{"compound": "ZnRhTi", "space_group": "P4mm", "method": "PET-OMat-S (machine-learned potential)", "formation energy per atom [eV per atom]": -0.52}
{"compound": "In2B3Sb5", "space_group": "R3m", "method": "PET-MAD-S 1.6 (machine-learned potential)", "formation energy per atom [eV per atom]": 0.35}
{"compound": "TiZr3Si4", "space_group": "Pm", "method": "r2SCAN+SOC", "formation energy per atom [eV per atom]": -0.92}
{"compound": "Zn3BeS3Te", "space_group": "P3m1", "method": "r2SCAN meta-GGA", "formation energy per atom [eV per atom]": -0.82}
{"compound": "Cu2PtTi", "space_group": "I4/mmm", "method": "r2SCAN meta-GGA", "formation energy per atom [eV per atom]": -0.46}
{"compound": "Ru4Al3Sn", "space_group": "Pmmm", "method": "GGA-PBEsol", "formation energy per atom [eV per atom]": -0.49}
{"compound": "Zn3HgS2Te2", "space_group": "P3m1", "method": "r2SCAN meta-GGA", "formation energy per atom [eV per atom]": -0.53}
{"compound": "Ca3Cd2As4", "space_group": "C2/m", "method": "r2SCAN+SOC", "remark": "doubtful: it includes the strain energy of another functional's geometry", "formation energy per atom [eV per atom]": -0.95}
{"compound": "CaPtLi2", "space_group": "P4/mmm", "method": "GGA-PBEsol", "formation energy per atom [eV per atom]": -0.35}
{"compound": "CaBa2SeO6", "space_group": "Fm-3m", "method": "HSE06 hybrid DFT", "formation energy per atom [eV per atom]": -2.24}
{"compound": "Cd2BeSeTe2", "space_group": "P3m1", "method": "r2SCAN meta-GGA", "remark": "doubtful: it includes the strain energy of another functional's geometry", "formation energy per atom [eV per atom]": -0.46}
{"compound": "Ag2Au2Ca2Si3Ge", "space_group": "C2", "method": "HSE06 hybrid DFT", "formation energy per atom [eV per atom]": -0.37}
{"compound": "Al4Si3GeP4", "space_group": "Cm", "method": "GGA-PBEsol", "formation energy per atom [eV per atom]": -0.32}
{"compound": "NaInI4", "space_group": "I-4", "method": "DFT-LDA", "remark": "doubtful: it relaxed to a cell whose proportions differ from the given one's by over 8%", "formation energy per atom [eV per atom]": -1.05}
{"compound": "Al4Si4AsP3", "space_group": "Cm", "method": "GGA-PBEsol", "formation energy per atom [eV per atom]": -0.31}
{"compound": "HfLi2Br2I4", "space_group": "C2/m", "method": "PET-OMat-S (machine-learned potential)", "formation energy per atom [eV per atom]": -1.29}
{"compound": "SnTi2O6", "space_group": "Ima2", "method": "MACE-MPA-0 (machine-learned potential)", "formation energy per atom [eV per atom]": -2.61}
{"compound": "Cu3SrS2O2", "space_group": "Amm2", "method": "r2SCAN meta-GGA", "formation energy per atom [eV per atom]": -0.85}
{"compound": "Cu3InO2", "space_group": "P2", "method": "PBEsol+D3", "remark": "doubtful: it includes the strain energy of another functional's geometry", "formation energy per atom [eV per atom]": -0.31}
{"compound": "GaW2", "space_group": "I4/mcm", "method": "TM", "formation energy per atom [eV per atom]": 0.18}
{"compound": "ZnSnSrSb2", "space_group": "Cmc21", "method": "PET-MAD-S 1.6 (machine-learned potential)", "formation energy per atom [eV per atom]": -0.47}
{"compound": "Ag3CuScMg", "space_group": "R3m", "method": "PET-OMat-S (machine-learned potential)", "formation energy per atom [eV per atom]": -0.13}
{"compound": "Y2O", "space_group": "P63mc", "method": "optB86b-vdW", "remark": "doubtful: it includes the strain energy of another functional's geometry", "formation energy per atom [eV per atom]": -1.99}
{"compound": "CaAgGa2Ge", "space_group": "I4mm", "method": "AM05", "remark": "doubtful: it includes the strain energy of another functional's geometry", "formation energy per atom [eV per atom]": -0.37}